Calculated properties

formula & space group & system & method & out-of-plane strain ε⊥ for the (110) orientation [%] \\
\hline
Ruddlesden-Popper Ba2SnO4 & I4/mmm & -1.5% biaxial strain in the (110) plane & DFT (PBEsol) & 1.156 \\
Ca2MgPbGe2 & P-4m2 & +1.2% biaxial strain in the (110) plane & DFT (PBE) & -0.617 \\
tetragonal Al5P3As2 & I-4m2 & under biaxial strain of -2.25% in the (110) plane & DFT (r2SCAN) & 2.116 \\
KLaIrO4 & I4mm & +0.75% biaxial strain in the (110) plane & DFT (PBEsol) & -0.719 \\
tetragonal MnSe & I-4m2 & under biaxial strain of -1.2% in the (110) plane & DFT (PBE) & 1.664 \\
Ruddlesden-Popper Sr2SnO4 & I4/mmm & under biaxial strain of +1.6% in the (110) plane & DFT (r2SCAN) & -1.206 \\
tetragonal W3MoGeSi7 & I4mm & under biaxial strain of -3% in the (110) plane & DFT (PBE) & 1.682 \\
tetragonal ZrOS & P4/nmm & -2.4% biaxial strain in the (110) plane & DFT (r2SCAN) & 1.839 \\
tetragonal InGa3Al2P6 & P-4m2 & under biaxial strain of -1% in the (110) plane & DFT (PBEsol) & 0.973 \\
tetragonal CdZnTe2 & P-4m2 & under biaxial strain of +1.2% in the (110) plane & DFT (PBEsol) & -1.520 \\
tetragonal HfZr2NbO8 & P-4m2 & under biaxial strain of -3% in the (110) plane & DFT (PBEsol) & 1.475 \\
tetragonal SnF2 & P41212 & under biaxial strain of +2% in the (110) plane & DFT (PBE) & -0.179 \\